With r2SCAN on HSE06 geometries, we obtain for Mn at the Si position in β-silicon nitride (charge -1, spin 2, about Cs symmetry, nucleus: N with 2 Si at 1.69 to 1.70 Å and 1 Mn at 1.85 Å, 1.85 Å from the atom with the most spin) a ¹⁴N NQCC of -2.27 MHz and an integrated spin magnetization in the atom's Voronoi volume of 0.004 electrons.